Ge₂Sb₂Se₅ (space group P3̄m1) was studied in rev-vdW-DF2, where its calculated bandgap energy equals 0.0 eV.
Nb₂Au (space group C2/m) was studied in r²SCAN-L, where its calculated bandgap energy equals 0.0 eV.
Hf₄Zr₄CN (space group C2/m) was studied in HSE12s, where its calculated bandgap energy equals 0.0 eV.
SrCaPd2O6 (space group Amm2) (-0.8% uniaxial strain along [010]) was studied in TASK, where its calculated bandgap energy equals 1.0 eV.
Within vdW-DF3-opt2, Au₂WSe (space group R3̄m) is found to have a calculated bandgap energy of 0.0 eV.
La₄AsSe₇ (space group P4̄m2) was studied in DFT (r2SCAN), where its calculated bandgap energy equals 0.0 eV.
Within revTPSS, Ca₃Ag₂Sn (space group P4/mmm) is found to have a calculated bandgap energy of 0.0 eV.
Within HSE06+D3(BJ), C₁₄H₁₆N₂O₆ (space group P1̄) (under 2 GPa pressure) is found to have a calculated bandgap energy of 2.5 eV.